DFT results

compound  symmetry  system  functional  remark  result  experimental value
6R-tantalum diselenide  -  atomically thin sheet, thickness of 2 layers  r²SCAN  -  calculated band gap 0.0 eV  bulk TaSe2 (phase not stated): band gap = 0 eV (a metal, no gap)
Sn2S3Te  Imm2  (110) surface, 10.9 Å film  GGA-PBEsol  doubtful: it includes the strain energy of another functional's geometry  E_surf 0.4 J m⁻²  -